First-principles data

Calculations on a Cl atom (in Cl3Ti; bonded to Ti; Cl-Ti 2.19 Å) of the adsorbed product of the step TiCl4 → TiCl3* + Cl* on bare Ge(100) p(2×2) surface with tilted dimers (adsorbed at an areal density of 0.78/nm²) with r2SCAN ΔSCF on r2SCAN+rVV10 geometries (remark: not checked against measurements; the product may have lower forms) yield an initial-state part of the Cl 2p3/2 shift (relative to Cl bonded to Ti in gaseous TiCl4) of -0.11 eV.